According to RPBE, diffusion of the pair of substitutional Cu and a vacancy on Si sites along the (211) twin boundary in C11b MoSi2 (remark: not checked against measurements) has an energy of the defect at the boundary minus that of the same defect in bulk MoSi₂ of -1.62 eV.
According to RPBE, diffusion of the pair of substitutional C and a vacancy on Si sites along the coincidence interface of tetragonal MoSi2(110) with Ta-terminated WC-type TaN(0001) (matched at 4:9 surface cells, rotated by 0.1°, TaN strained by 2.8% and 2.5%) (remark: the same calculation in r2SCAN missed its lab check; an idealized interface; may be too low, as the bulk's cell is small) has an energy of the defect at the boundary minus that of the same defect in bulk MoSi₂ of -3.08 eV.
According to DFT (PBEsol), diffusion of the pair of substitutional Sb and a vacancy on Si sites along the coincidence interface of tetragonal MoSi2(110) with Si-terminated 3C-SiC(111) (4:9 supercell match, relative rotation 0.1°, with the strain (-2% and -2.3%) applied to SiC) (remark: the same calculation in r2SCAN missed its lab check; an idealized interface) has an energy of the defect at the boundary minus that of the same defect in bulk MoSi₂ of -1.03 eV.